Simulation summary

Q: What does PBEsol ΔSCF on r2SCAN+rVV10 geometries give for a surface F atom (bonded to Hf; accepting an H bond from F; 1.5 Å below the adsorbate-free surface's top heavy atom) beside intact adsorbed HF on amorphous HfO2 with 6.7 F per nm² (coverage 0.84 per nm²) (remark: its lab check passed, but had no case like this; one small patch, and a learned potential made the glass; the surface is metastable, as it has a lower form; at best metastable, as a reacted form is lower; a bond of the surface opens)?
A: The F 1s binding energy (referenced to the vacuum level of the adsorbate-free surface, calibrated to one measured line) is 691.79 eV.